Calculated properties

GAM predicts that monoclinic BrIPdTe in P2₁/m (remark: doubtful: it includes the strain energy of another functional's geometry) has an energy of mixing from PdTeI2 and PdTeBr2 in the P21/m structure of -2.938 meV/atom.